Formula  Case  Functional  Remark  d$_{min}$(W-W) in the cluster [angstrom]  Minimum distance to surface O atoms [angstrom]  Cluster net charge from Bader analysis [e]  Σm_Hirshfeld over the cluster atoms (spin only) [μ_B]  E$_{adh}$, frozen free-cluster reference (positive = bound) [eV]
W_3 cluster on Mo(110) with a 1/2 ML (2×1) O overlayer in threefold hollows  most stable isomer identified, with any surface reaction  r²SCAN+rVV10  it reacts with the surface, and a lower structure may well be missing  2.91  1.82  3.03  0.0  17.78